First-principles data

| Compound | Case | Functional | Remark | Bader net atomic charge on the reacting Al atom, transition state [e] | Bader net atomic charge on the reacting C atom, transition state [e] |
|---|---|---|---|---|---|
| hydroxylated α-Al2O3(0001), with 15.3 bridging OH per nm² | reaction O-AlMeCl* + O3 → O-AlCl(OOOMe)* (oxidant's insertion; following O-H* + AlMe2Cl → O-AlMeCl* + CH4; the grafted Al is bonded to one O and two OH of the surface), 1.37 nm² cell | r2SCAN+rVV10 | the saddle covers only a later part of the step | 2.58 | -0.06 |